Calculated properties

Formula	Case	Method	Mean density of states in a window of roughly ±0.2 eV centred on E_F [states/eV per atom]
Zr₃Fe₂Cu	(110) slab, thickness ≈ 9 Å, Au substituted for the outermost Cu	SOGGA	0.837